near-interface V_O in a Hf0.5Zr0.5O2/SiO2/Si(001) heterostructure, 0.1 Å into the amorphous SiO2 from interface 2, the first interface of SiO2 with Hf0.5Zr0.5O2, at a site bonded to 1 Hf + 1 Si + 1 Zr by HISS (remark: one site in one model; the same calculation in HSE06 missed its lab check) -> Fermi energy relative to the Si VBM at which charge states +1 and 0 are equally stable 1.31 eV
decomposition of surface-bound SiH2I2 to surface-bound SiHI2 and H on Si-terminated PtSi(011) (b < a < c) bearing an F precoverage of 10.1 per nm², 1.58 nm² surface supercell by RPBE//rev-vdW-DF2 (remark: the surface itself rearranges; the layer rearranges into a lower form than its reference; an adsorbed state may be short-lived; it may split as it lands; the layer has a lower arrangement that the search missed; counts from the reactant's rearranged layer; the top may be too high, as its layer is in a higher form than the reactant's; may include a further rebuilding of the surface; the reactant is unbound in this method, so this means little) -> ETS − EIS, with the adsorbed reactant as initial state 1.09 eV